Calculated properties

YAu2Si (Cmcm); DFT (r2SCAN); formation energy -0.71 eV per atom
orthorhombic NiGe (Pnma); DFT (r2SCAN); formation energy -0.26 eV per atom
Y12Mn5C15 (P-62m); DFT (r2SCAN); formation energy -0.44 eV per atom
FeSi-type cobalt monogermanide; DFT (r2SCAN); formation energy -0.02 eV per atom
Sn₂MgY (I4̄2m); DFT (r2SCAN); formation energy -0.56 eV per atom
Ni₂HgSe₃ (P3̄m1); DFT (r2SCAN); formation energy -0.34 eV per atom
Bi₄Mg₅Ca (P3̄m1); DFT (r2SCAN); formation energy -0.51 eV per atom
Ti4GeN3 (P63/mmc); DFT (r2SCAN); formation energy -1.62 eV per atom
ZnMg₂Se₂S (Cmc2₁); DFT (r2SCAN); formation energy -1.30 eV per atom
PdSr₂O₃ (Immm); DFT (r2SCAN); formation energy -2.29 eV per atom
Zn₇CdSe₈ (F4̄3m); DFT (r2SCAN); formation energy -0.83 eV per atom
ZnAuLa₂Ge₂ (Pmm2); DFT (r2SCAN); formation energy -0.86 eV per atom
Al₂Si₂O₇ (C2/c); DFT (r2SCAN); formation energy -3.15 eV per atom [measured: Al2Si2O7 (metakaolinite): formation enthalpy = -792.7 kcal/mol (298 K)]
SrCd2Ga2 (I4/mmm); DFT (r2SCAN); formation energy -0.41 eV per atom
GaPtSr (P2₁3); DFT (r2SCAN); formation energy -0.92 eV per atom
Zr₆C₅ (C2/m); DFT (r2SCAN); formation energy -0.97 eV per atom
SnIn₂ZnO₆ (Ibca); DFT (r2SCAN); formation energy -1.78 eV per atom
AlTaO₄ (aluminum orthotantalate) (C2/m); DFT (r2SCAN); formation energy -3.20 eV per atom
Ni₆GeSi (P4/mmm); DFT (r2SCAN); formation energy -0.34 eV per atom
Ga₂Ti₆O (P3̄m1); DFT (r2SCAN); formation energy -0.97 eV per atom
SnBaS₃ (P2₁/c); r²SCAN+rVV10; formation energy -1.33 eV per atom
Tl₃Rh₂Pr₃ (P6̄2m); DFT (r2SCAN); formation energy -0.57 eV per atom
B1 hafnium(IV) carbide; DFT (r2SCAN); formation energy -1.09 eV per atom [measured: formation enthalpy = -219 kJ/mol, or -1.13 eV/atom (NaCl type)]
TlInS2 (R-3m); DFT (r2SCAN); formation energy -0.70 eV per atom